Relaxed structures from a DFT study of a regular Ge-Ge bond near the interface of nitrided GeO2 on Ge(001)

They can include metastable forms and reference structures, such as a clean host or a free molecule. Learned potentials proposed many of the starting structures, and made any amorphous part.

A reaction's end (Ge125H7N9O56), relaxed in r2SCAN:
197
Lattice="11.3532 0 0 0 11.3532 0 0.4159 -0.037 28.0251" pbc="T T T"
O 5.513 0.153 0.212
O 5.644 5.506 0.205
O 0.146 6.252 0.289
Ge 6.904 6.62 0.846
Ge 4.542 10.113 0.777
Ge 1.185 0.962 0.877
Ge 9.581 3.579 1.017
Ge 4.461 4.415 1
Ge 10.649 10.623 0.964
Ge 7.726 1.97 1.09
Ge 1.545 7.129 1.06
Ge 5.869 8.508 2.11
Ge 0.166 2.765 2.228
Ge 8.64 5.553 2.205
Ge 8.785 0.12 2.293
Ge 5.836 2.857 2.323
Ge 0.179 8.727 2.264
Ge 2.955 11.296 2.251
Ge 2.961 5.693 2.404
Ge 10.074 7.122 3.533
Ge 4.4 1.386 3.643
Ge 7.332 9.915 3.557
Ge 1.546 4.195 3.685
Ge 4.438 7.178 3.681
Ge 10.147 1.452 3.812
Ge 7.23 4.284 3.774
Ge 1.62 9.945 3.799
Ge 0.128 5.687 5.022
Ge 8.692 8.504 5.042
Ge 5.87 11.312 5.013
Ge 2.991 2.801 5.096
Ge 5.837 5.745 5.127
Ge 0.196 0.018 5.184
Ge 8.68 2.867 5.157
Ge 3.034 8.519 5.161
Ge 7.26 1.386 6.49
Ge 4.409 4.263 6.491
Ge 10.098 4.305 6.529
Ge 1.58 7.053 6.492
Ge 7.273 7.144 6.528
Ge 10.108 9.912 6.513
Ge 4.469 9.95 6.525
Ge 1.599 1.43 6.582
Ge 3.034 -0.005 7.942
Ge 8.686 -0.01 7.926
Ge 5.837 2.826 7.888
Ge 2.997 5.657 7.939
Ge 8.687 5.718 7.932
Ge 0.18 8.487 7.91
Ge 0.162 2.87 7.952
Ge 5.855 8.533 7.965
Ge 4.435 1.42 9.339
Ge 7.252 4.271 9.294
Ge 1.618 9.89 9.335
Ge 10.092 1.429 9.368
Ge 1.59 4.252 9.381
Ge 4.421 7.087 9.372
Ge 10.118 7.107 9.355
Ge 7.285 9.945 9.366
Ge 5.853 0.013 10.749
Ge 8.644 2.895 10.749
Ge 0.19 11.307 10.727
Ge 3.016 2.81 10.766
Ge 0.181 5.698 10.769
Ge 5.858 5.651 10.764
Ge 3.013 8.5 10.823
Ge 8.699 8.515 10.765
Ge 1.619 1.34 12.155
Ge 7.2 1.486 12.154
Ge 4.438 4.219 12.181
Ge 10.07 4.33 12.166
Ge 1.58 7.065 12.25
Ge 7.291 7.086 12.177
Ge 4.489 9.937 12.204
Ge 10.133 9.905 12.177
Ge 8.675 0.066 13.437
Ge 11.475 2.793 13.418
Ge 3.083 -0.018 13.641
Ge 3.041 5.599 13.605
Ge 5.907 8.491 13.617
Ge 5.775 2.812 13.694
Ge 8.7 5.764 13.683
Ge 11.479 8.461 13.681
Ge 10.05 1.458 14.867
Ge 1.527 4.095 14.859
Ge 7.363 10.028 14.911
Ge 7.286 4.244 14.992
Ge 4.472 7.047 15.007
Ge 1.646 9.885 14.985
Ge 4.391 1.374 15.24
Ge 10.003 7.202 15.294
Ge 11.566 0.082 16.152
Ge 8.731 2.873 16.345
Ge 0.346 5.684 16.251
Ge 2.759 8.132 16.345
Ge 6.033 5.783 16.411
Ge 2.533 2.547 16.506
Ge 9.062 9.259 16.51
Ge 5.985 11.28 16.493
O 1.692 6.76 16.587
O 7.254 7.001 16.92
N 1.228 1.326 17.184
H 9.66 3.718 17.208
N 10.463 10.313 17.194
O 4.949 10.208 17.474
Ge 7.248 1.594 17.777
O 11.543 4.756 17.795
N 2.973 3.625 18
O 5.419 5.239 17.986
O 5.703 2.442 18.092
O 3.169 8.25 18.054
N 8.083 9.38 18.109
Ge 7.322 7.773 18.511
Ge 4.705 3.771 18.61
Ge 4.545 9.044 18.72
Ge 1.535 0.656 18.838
Ge 11.097 9.625 18.797
O 1.373 10.258 18.84
Ge 1.573 4.46 18.853
O 11.211 7.882 18.888
O 5.725 7.853 19.172
O 3.185 0.983 19.294
N 8.213 1.13 19.325
O 8.356 6.854 19.539
Ge 8.421 10.616 19.486
O 1.903 6.004 19.597
O 8.541 4.02 19.8
O 0.363 0.986 20.094
O 10.018 10.178 20.078
Ge 0.498 6.875 20.179
O 1.047 3.592 20.275
O 4.128 9.72 20.265
O 4.809 3.8 20.363
O 7.14 10.124 20.549
Ge 3.892 0.032 20.589
Ge 8.443 2.45 20.63
Ge 8.872 5.575 20.569
O 10.589 5.818 20.812
O 5.383 0.879 20.862
Ge 11.633 2.338 21.174
Ge 5.381 2.535 21.439
O 1.139 7.846 21.469
O 9.927 2.446 21.618
O 7.1 2.684 21.779
O 2.848 0.108 21.974
O 8.058 5.605 22.13
Ge 7.174 9.898 22.277
O 8.122 8.42 22.39
O 1.189 2.233 22.691
O 4.182 2.586 22.744
H 5.773 9.873 22.837
Ge 2.783 1.53 22.991
O 5.704 7.175 22.998
O 8.168 11.16 22.999
Ge 7.449 6.967 23.05
Ge 1.508 7.413 23.113
O 1.601 5.633 23.325
O 3.078 8.062 23.542
H 9.962 3.307 23.727
O 11.548 8.24 23.936
Ge 4.49 7.284 24.244
O 2.961 0.881 24.591
N 10.39 3.47 24.636
H 11.237 2.91 24.656
H 10.628 4.453 24.744
O 4.165 5.613 24.675
O 7.862 6.973 24.721
Ge 8.455 11.22 24.731
Ge 2.497 5.123 24.786
O 9.262 1.355 25.055
Ge 11.066 9.352 25.196
O 9.369 9.77 25.158
O 0.462 10.947 25.208
O 2.547 3.442 25.271
O 6.859 11.167 25.503
O 4.948 8.169 25.687
Ge 2.051 0.003 25.807
N 7.974 4.278 25.8
O 10.271 5.95 25.829
O 1.744 6.227 25.897
Ge 8.507 5.986 25.989
Ge 9.072 2.815 26.112
H 7.029 4.137 26.14
O 2.676 9.764 26.099
O 5.055 1.953 26.164
Ge 3.44 2.55 26.573
Ge 11.606 6.683 26.658
O 11.385 8.424 26.66
Ge 6.402 0.963 26.763
Ge 3.932 8.876 26.953
N 2.262 1.227 27.149
N 7.847 1.895 27.298
O 10.345 3.296 27.298
O 8.177 7.002 27.38
H 10.49 10.337 27.607
O 3.696 3.744 27.834
O 3.124 7.582 27.838

A reaction's end (Ge125H7N9O56), relaxed in r2SCAN:
197
Lattice="11.3532 0 0 0 11.3532 0 0.4159 -0.037 28.0251" pbc="T T T"
O 5.534 0.207 0.198
O 5.668 5.5 0.208
O 0.149 6.235 0.237
Ge 4.535 10.169 0.749
Ge 1.167 0.983 0.809
Ge 6.958 6.616 0.755
Ge 10.645 10.628 0.928
Ge 4.467 4.444 0.993
Ge 9.751 4.189 1.095
Ge 1.51 7.126 1.08
Ge 7.518 1.74 1.15
H 8.68 2.863 1.52
Ge 5.886 8.533 2.022
Ge 0.199 2.848 2.126
Ge 2.929 11.338 2.232
Ge 8.826 0.079 2.342
Ge 0.151 8.741 2.264
Ge 5.775 2.891 2.374
Ge 2.966 5.717 2.403
Ge 8.523 5.75 2.448
Ge 4.451 7.224 3.644
Ge 7.305 9.913 3.564
Ge 4.35 1.403 3.674
Ge 1.547 4.226 3.684
Ge 10.072 7.23 3.653
Ge 10.146 1.557 3.752
Ge 7.169 4.295 3.847
Ge 1.607 9.974 3.779
Ge 0.128 5.715 5.043
Ge 5.852 11.334 5.014
Ge 0.186 0.085 5.139
Ge 2.964 2.832 5.125
Ge 3.032 8.551 5.14
Ge 8.664 8.579 5.117
Ge 8.673 2.898 5.173
Ge 5.781 5.784 5.155
Ge 7.248 1.405 6.494
Ge 4.374 4.3 6.52
Ge 10.091 4.334 6.544
Ge 1.585 7.09 6.493
Ge 7.249 7.164 6.549
Ge 4.455 9.97 6.528
Ge 10.101 9.999 6.523
Ge 1.574 1.453 6.592
Ge 3.019 0.016 7.944
Ge 5.823 2.854 7.888
Ge 8.674 5.742 7.944
Ge 0.171 8.532 7.896
Ge 8.671 0.033 7.952
Ge 0.144 2.892 7.969
Ge 2.971 5.69 7.966
Ge 5.834 8.554 7.98
Ge 4.422 1.443 9.339
Ge 7.24 4.29 9.302
Ge 10.111 7.142 9.348
Ge 1.608 9.913 9.341
Ge 10.075 1.462 9.392
Ge 1.57 4.275 9.396
Ge 4.406 7.111 9.391
Ge 7.271 9.965 9.374
Ge 0.176 11.326 10.733
Ge 5.837 0.032 10.751
Ge 3.003 2.83 10.771
Ge 8.626 2.92 10.767
Ge 0.163 5.725 10.775
Ge 5.845 5.668 10.773
Ge 2.996 8.52 10.834
Ge 8.687 8.534 10.77
Ge 1.608 1.355 12.158
Ge 7.185 1.499 12.162
Ge 4.428 4.232 12.19
Ge 10.055 4.353 12.176
Ge 7.282 7.097 12.182
Ge 10.123 9.92 12.182
Ge 4.476 9.955 12.208
Ge 1.568 7.08 12.259
Ge 8.665 0.079 13.44
Ge 11.46 2.806 13.42
Ge 3.069 -0.005 13.644
Ge 3.032 5.612 13.614
Ge 5.897 8.504 13.616
Ge 5.758 2.817 13.702
Ge 8.682 5.771 13.695
Ge 11.465 8.471 13.686
Ge 10.041 1.465 14.873
Ge 1.518 4.099 14.859
Ge 7.358 10.034 14.908
Ge 7.275 4.237 15.001
Ge 4.471 7.058 15.013
Ge 1.635 9.893 14.985
Ge 4.378 1.376 15.248
Ge 9.989 7.206 15.297
Ge 11.554 0.083 16.158
Ge 0.333 5.686 16.248
Ge 2.749 8.14 16.342
Ge 8.715 2.862 16.361
Ge 6.029 5.78 16.413
Ge 2.515 2.544 16.508
Ge 9.052 9.254 16.509
Ge 5.972 11.27 16.49
O 1.682 6.764 16.555
O 7.276 6.966 16.927
N 1.214 1.326 17.189
H 9.643 3.713 17.219
N 10.452 10.307 17.189
O 4.939 10.166 17.435
Ge 7.231 1.571 17.79
O 11.53 4.757 17.784
N 2.953 3.613 18.001
O 5.389 5.232 17.971
O 5.686 2.441 18.055
O 3.144 8.245 18.053
N 8.078 9.357 18.104
Ge 7.323 7.749 18.518
Ge 4.689 3.76 18.6
Ge 4.538 9.022 18.704
Ge 1.538 0.649 18.84
Ge 11.091 9.62 18.794
O 1.369 10.251 18.812
Ge 1.55 4.448 18.853
O 11.213 7.878 18.889
O 5.705 7.811 19.128
O 3.2 0.956 19.268
N 8.17 1.095 19.345
Ge 8.404 10.584 19.496
O 1.896 5.99 19.589
O 8.34 6.836 19.565
O 8.552 3.994 19.8
O 0.391 0.958 20.116
O 10.013 10.174 20.073
Ge 0.501 6.871 20.184
O 0.999 3.575 20.255
O 4.81 3.782 20.347
O 4.143 9.704 20.25
O 7.144 9.991 20.535
Ge 3.905 0.015 20.573
Ge 8.441 2.428 20.642
Ge 8.876 5.548 20.582
O 5.396 0.863 20.841
O 10.592 5.818 20.807
Ge 11.616 2.321 21.186
Ge 5.385 2.52 21.426
O 1.172 7.839 21.461
O 9.916 2.383 21.609
O 7.095 2.68 21.782
O 2.858 0.091 21.956
O 8.067 5.553 22.138
Ge 7.169 9.786 22.271
O 8.183 8.367 22.491
O 1.2 2.234 22.679
O 4.182 2.579 22.721
H 5.761 9.766 22.808
O 8.12 11.113 22.918
Ge 2.783 1.526 22.957
Ge 7.535 6.892 23.146
O 5.794 7.157 23.058
Ge 1.558 7.434 23.11
O 1.597 5.661 23.36
O 3.157 8.035 23.509
O 11.636 8.341 23.908
Ge 4.537 7.229 24.253
H 8.118 3.948 24.414
O 2.994 0.9 24.564
O 4.194 5.547 24.615
Ge 8.444 11.264 24.63
Ge 2.511 5.137 24.795
O 7.944 6.735 24.795
O 9.069 1.482 24.853
O 9.4 9.849 25.128
Ge 11.084 9.389 25.183
O 2.52 3.467 25.335
O 0.491 10.987 25.257
N 8.304 4.041 25.405
O 6.874 11.149 25.486
O 10.488 5.938 25.633
O 4.957 8.075 25.739
Ge 2.121 -0.007 25.774
O 1.915 6.32 25.94
Ge 8.757 5.687 25.979
O 2.731 9.739 26.003
H 11.112 1.42 26.102
O 5.085 1.969 26.106
Ge 9.129 2.668 26.27
Ge 3.485 2.558 26.555
H 11.488 2.909 26.65
Ge 11.69 6.709 26.58
O 11.417 8.449 26.641
Ge 6.415 0.977 26.699
N 10.833 2.142 26.759
Ge 3.949 8.883 26.936
N 2.381 1.178 27.142
O 8.356 6.773 27.341
N 7.857 1.845 27.368
O 9.502 4.244 27.53
H 10.415 10.325 27.608
O 3.715 3.711 27.861
O 3.128 7.703 27.963

A reaction's end (Ge125H7N9O56), relaxed in r2SCAN:
197
Lattice="11.3532 0 0 0 11.3532 0 0.4159 -0.037 28.0251" pbc="T T T"
O 5.555 0.165 0.24
O 5.642 5.453 0.199
Ge 0.442 1.283 0.25
O 0.118 6.257 0.258
Ge 6.868 6.637 0.744
Ge 4.396 10.254 0.837
Ge 10.457 10.555 0.87
Ge 4.407 4.442 0.998
Ge 1.479 7.17 1.08
Ge 9.664 4.199 1.211
Ge 7.425 1.734 1.252
H 8.583 2.887 1.612
Ge 5.779 8.558 2.021
Ge 2.689 0.242 2.108
Ge 0.117 2.852 2.155
Ge 0.156 8.806 2.283
Ge 8.751 0.055 2.384
Ge 5.675 2.896 2.435
Ge 2.921 5.737 2.399
Ge 8.421 5.813 2.472
Ge 10.059 7.241 3.636
Ge 7.245 9.874 3.588
Ge 4.281 1.325 3.678
Ge 1.551 4.201 3.678
Ge 4.423 7.205 3.664
Ge 1.66 10.056 3.742
Ge 10.127 1.5 3.772
Ge 7.128 4.291 3.864
Ge 0.103 5.697 5.023
Ge 5.823 11.323 5.033
Ge 2.957 2.801 5.133
Ge 2.993 8.553 5.124
Ge 8.646 8.562 5.123
Ge 0.183 0.053 5.154
Ge 8.651 2.878 5.167
Ge 5.75 5.771 5.183
Ge 7.228 1.392 6.502
Ge 4.338 4.287 6.534
Ge 10.061 4.326 6.535
Ge 1.561 7.081 6.482
Ge 4.42 9.958 6.531
Ge 10.077 9.991 6.53
Ge 1.541 1.455 6.603
Ge 7.223 7.161 6.56
Ge 2.99 0.013 7.946
Ge 5.801 2.846 7.892
Ge 8.648 5.734 7.945
Ge 0.146 8.519 7.895
Ge 8.653 0.029 7.961
Ge 11.467 2.893 7.975
Ge 2.941 5.687 7.971
Ge 5.805 8.554 7.987
Ge 4.399 1.435 9.341
Ge 7.217 4.283 9.306
Ge 10.089 7.133 9.349
Ge 1.584 9.905 9.34
Ge 10.054 1.457 9.4
Ge 1.545 4.273 9.402
Ge 4.382 7.104 9.395
Ge 7.249 9.962 9.378
Ge 0.159 11.321 10.736
Ge 5.816 0.03 10.755
Ge 2.983 2.825 10.772
Ge 8.605 2.917 10.772
Ge 5.824 5.663 10.776
Ge 11.495 5.722 10.78
Ge 2.976 8.518 10.836
Ge 8.667 8.528 10.77
Ge 1.591 1.35 12.161
Ge 7.164 1.496 12.165
Ge 4.408 4.228 12.191
Ge 10.035 4.352 12.179
Ge 7.262 7.095 12.184
Ge 10.104 9.915 12.182
Ge 4.457 9.953 12.21
Ge 1.548 7.08 12.261
Ge 8.649 0.077 13.437
Ge 11.445 2.807 13.418
Ge 3.053 -0.007 13.648
Ge 3.015 5.614 13.613
Ge 5.881 8.507 13.617
Ge 5.741 2.817 13.706
Ge 8.665 5.773 13.698
Ge 11.448 8.47 13.69
Ge 10.025 1.465 14.866
Ge 1.5 4.105 14.858
Ge 7.344 10.038 14.911
Ge 7.259 4.24 15.003
Ge 4.455 7.061 15.01
Ge 1.62 9.892 14.99
Ge 4.361 1.377 15.249
Ge 9.972 7.21 15.303
Ge 11.539 0.088 16.151
Ge 0.315 5.689 16.252
Ge 2.736 8.137 16.347
Ge 8.703 2.862 16.356
Ge 6.016 5.79 16.409
Ge 2.501 2.551 16.5
Ge 9.037 9.263 16.515
Ge 5.956 11.273 16.49
O 1.665 6.764 16.566
O 7.261 6.978 16.93
N 1.197 1.336 17.178
H 9.632 3.709 17.217
N 10.439 10.317 17.192
O 4.937 10.145 17.424
Ge 7.221 1.575 17.787
O 11.514 4.76 17.792
N 2.94 3.615 18
O 5.366 5.251 17.966
O 5.687 2.46 18.054
O 3.14 8.235 18.06
N 8.067 9.37 18.118
Ge 7.317 7.757 18.521
Ge 4.678 3.773 18.591
Ge 4.534 9.014 18.703
Ge 1.541 0.654 18.822
Ge 11.089 9.63 18.791
O 1.368 10.257 18.806
Ge 1.542 4.453 18.852
O 11.209 7.888 18.892
O 3.216 0.951 19.212
O 5.708 7.818 19.152
N 8.169 1.107 19.343
Ge 8.408 10.597 19.505
O 1.894 5.997 19.581
O 8.348 6.853 19.565
O 8.564 4.011 19.806
O 0.405 0.976 20.105
O 10.02 10.19 20.075
Ge 0.506 6.883 20.181
O 4.157 9.717 20.244
O 0.998 3.601 20.274
O 4.808 3.802 20.339
Ge 3.914 0.033 20.535
Ge 8.447 2.439 20.635
Ge 8.881 5.568 20.583
O 7.173 10.019 20.583
O 5.4 0.884 20.821
O 10.592 5.844 20.826
Ge 11.621 2.329 21.184
Ge 5.39 2.539 21.41
O 1.196 7.846 21.453
O 9.92 2.382 21.609
O 7.099 2.693 21.776
O 2.84 0.128 21.893
O 8.053 5.585 22.132
Ge 7.204 9.838 22.318
O 8.192 8.4 22.56
O 1.199 2.237 22.686
O 4.189 2.597 22.707
Ge 2.793 1.537 22.928
H 5.8 9.84 22.865
O 8.175 11.158 22.966
Ge 7.501 6.913 23.138
O 5.766 7.201 23.054
Ge 1.563 7.429 23.102
O 1.608 5.656 23.345
O 3.143 8.043 23.543
O 11.618 8.32 23.89
Ge 4.533 7.247 24.282
O 3.052 0.848 24.501
H 8.133 3.86 24.481
O 4.196 5.557 24.623
Ge 8.487 11.277 24.683
Ge 2.517 5.123 24.78
O 7.85 6.683 24.799
O 9.179 1.466 24.983
Ge 11.101 9.37 25.174
O 9.417 9.84 25.157
O 0.511 10.97 25.236
O 2.529 3.44 25.295
N 8.346 3.998 25.461
O 6.905 11.179 25.506
O 10.452 5.951 25.641
Ge 2.167 11.312 25.71
O 4.971 8.071 25.772
H 11.12 1.34 26.008
Ge 8.726 5.689 25.956
O 1.882 6.246 25.954
O 2.768 9.719 25.966
O 5.069 1.925 26.169
Ge 9.13 2.656 26.406
H 11.57 2.835 26.447
Ge 3.464 2.546 26.56
Ge 11.676 6.691 26.595
O 11.451 8.44 26.629
N 11 2.041 26.745
Ge 6.417 0.951 26.758
Ge 3.963 8.896 26.975
N 2.322 1.167 27.082
O 8.362 6.687 27.377
N 7.871 1.8 27.454
O 9.618 4.117 27.562
H 10.091 10.092 27.659
O 3.665 3.724 27.841
O 3.088 7.683 27.924

A reaction's end (Ge125H7N9O56), relaxed in r2SCAN:
197
Lattice="11.3532 0 0 0 11.3532 0 0.4159 -0.037 28.0251" pbc="T T T"
O 5.417 0.21 0.191
O 5.683 5.479 0.216
O 0.076 6.243 0.24
Ge 10.4 0.094 0.389
Ge 6.978 6.581 0.773
Ge 4.518 10.114 0.768
Ge 1.309 1.005 0.855
Ge 4.389 4.528 0.994
Ge 9.821 4.139 1.136
Ge 1.341 7.256 1.137
Ge 7.376 1.817 1.247
H 8.615 2.905 1.53
Ge 5.91 8.507 2.025
Ge 0.281 2.844 2.205
Ge 11.202 8.896 2.171
Ge 8.805 0.154 2.268
Ge 2.925 11.212 2.301
Ge 5.649 2.97 2.435
Ge 2.881 5.811 2.382
Ge 8.552 5.724 2.459
Ge 7.371 9.878 3.519
Ge 4.458 7.203 3.648
Ge 4.335 1.357 3.694
Ge 1.606 4.245 3.731
Ge 10.152 7.185 3.658
Ge 1.5 9.836 3.748
Ge 10.188 1.509 3.755
Ge 7.183 4.276 3.861
Ge 5.889 11.297 4.99
Ge 0.207 0.026 5.145
Ge 0.138 5.668 5.083
Ge 3.03 8.533 5.132
Ge 8.701 8.521 5.097
Ge 2.978 2.794 5.152
Ge 8.692 2.853 5.167
Ge 5.798 5.768 5.165
Ge 7.259 1.376 6.492
Ge 4.39 4.275 6.528
Ge 1.598 7.065 6.504
Ge 4.463 9.95 6.513
Ge 10.1 9.966 6.524
Ge 1.565 1.425 6.601
Ge 10.096 4.292 6.561
Ge 7.253 7.162 6.551
Ge 3.028 -0.003 7.938
Ge 5.838 2.832 7.891
Ge 8.676 5.722 7.939
Ge 0.18 8.511 7.9
Ge 8.675 0.004 7.955
Ge 0.141 2.856 7.988
Ge 2.98 5.666 7.973
Ge 5.832 8.539 7.982
Ge 4.428 1.423 9.338
Ge 7.249 4.272 9.305
Ge 10.117 7.119 9.347
Ge 1.618 9.893 9.34
Ge 10.077 1.43 9.404
Ge 1.574 4.251 9.399
Ge 4.412 7.089 9.395
Ge 7.271 9.944 9.378
Ge 0.184 11.301 10.739
Ge 5.841 0.016 10.755
Ge 3.01 2.81 10.773
Ge 8.632 2.901 10.771
Ge 5.852 5.649 10.776
Ge 0.169 5.705 10.776
Ge 3.001 8.501 10.836
Ge 8.693 8.513 10.769
Ge 1.613 1.337 12.16
Ge 7.185 1.485 12.165
Ge 4.431 4.216 12.191
Ge 10.06 4.338 12.177
Ge 7.287 7.081 12.184
Ge 4.478 9.94 12.209
Ge 10.126 9.9 12.184
Ge 1.571 7.064 12.261
Ge 8.668 0.064 13.438
Ge 11.466 2.792 13.418
Ge 3.036 5.599 13.615
Ge 5.901 8.492 13.615
Ge 3.072 11.333 13.648
Ge 5.762 2.806 13.706
Ge 8.689 5.759 13.697
Ge 11.467 8.455 13.689
Ge 10.042 1.455 14.867
Ge 1.517 4.092 14.858
Ge 7.356 10.027 14.91
Ge 7.278 4.231 15.003
Ge 4.472 7.05 15.012
Ge 1.635 9.881 14.988
Ge 4.376 1.369 15.249
Ge 9.991 7.2 15.301
Ge 11.554 0.077 16.153
Ge 0.333 5.68 16.248
Ge 2.749 8.128 16.345
Ge 8.718 2.853 16.358
Ge 6.032 5.778 16.412
Ge 2.514 2.539 16.505
Ge 9.048 9.254 16.511
Ge 5.968 11.266 16.491
O 1.693 6.744 16.562
O 7.276 6.966 16.934
N 1.212 1.321 17.185
H 9.647 3.698 17.222
N 10.448 10.31 17.191
O 4.934 10.165 17.441
Ge 7.229 1.57 17.786
O 11.525 4.754 17.787
N 2.949 3.609 18.003
O 5.384 5.236 17.969
O 5.689 2.444 18.06
O 3.14 8.241 18.058
N 8.07 9.368 18.109
Ge 7.317 7.758 18.519
Ge 4.686 3.762 18.595
Ge 4.531 9.021 18.708
Ge 1.536 0.646 18.836
Ge 11.09 9.62 18.791
O 1.367 10.249 18.819
Ge 1.549 4.447 18.851
O 11.202 7.876 18.873
O 5.704 7.818 19.14
O 3.199 0.957 19.261
N 8.17 1.104 19.347
Ge 8.408 10.592 19.498
O 1.891 5.991 19.588
O 8.336 6.864 19.583
O 8.545 4.013 19.815
O 0.389 0.966 20.109
O 10.015 10.174 20.074
Ge 0.494 6.875 20.17
O 0.992 3.589 20.262
O 4.809 3.791 20.343
O 4.144 9.708 20.255
Ge 3.903 0.021 20.569
Ge 8.438 2.438 20.641
Ge 8.868 5.57 20.589
O 7.159 10.009 20.558
O 5.394 0.868 20.842
O 10.582 5.837 20.822
Ge 11.613 2.326 21.181
Ge 5.382 2.529 21.419
O 1.167 7.867 21.429
O 9.913 2.386 21.61
O 7.091 2.689 21.783
O 2.853 0.104 21.948
O 8.039 5.602 22.14
Ge 7.166 9.851 22.294
O 8.166 8.427 22.565
O 1.192 2.237 22.679
O 4.179 2.591 22.713
H 5.758 9.852 22.831
Ge 2.78 1.539 22.949
O 8.123 11.181 22.939
O 5.739 7.235 23.038
Ge 7.472 6.937 23.128
Ge 1.529 7.47 23.083
O 1.565 5.698 23.326
O 3.11 8.086 23.528
O 11.597 8.393 23.854
Ge 4.492 7.268 24.252
O 3.01 0.904 24.55
H 8.034 3.866 24.532
O 4.157 5.579 24.575
Ge 8.44 11.315 24.651
Ge 2.474 5.161 24.759
O 7.799 6.71 24.797
O 9.072 1.54 24.917
O 9.413 9.915 25.145
Ge 11.09 9.41 25.164
O 0.513 11.009 25.233
O 2.517 3.482 25.268
N 8.313 4.024 25.492
O 6.881 11.186 25.513
O 10.445 5.997 25.569
Ge 2.142 0.028 25.779
O 4.9 8.067 25.765
Ge 8.73 5.716 25.903
O 1.863 6.305 25.928
O 2.724 9.776 26.04
O 5.071 2 26.063
H 10.882 1.02 26.165
Ge 9.054 2.629 26.409
Ge 3.483 2.617 26.514
Ge 11.646 6.704 26.584
O 11.401 8.455 26.611
Ge 6.346 0.987 26.726
N 10.62 1.543 27.007
Ge 3.886 8.85 26.981
N 2.366 1.261 27.121
H 11.387 2.195 27.157
O 8.44 6.641 27.383
N 7.737 1.881 27.453
O 9.839 4.013 27.468
H 10.561 10.211 27.532
O 3.71 3.77 27.812
O 3.007 7.692 27.97
